Calculated properties

## Ta3Co2Sb2 (space group I4/mmm)
r2SCAN results
shear modulus: 25 GPa
Young modulus: 64 GPa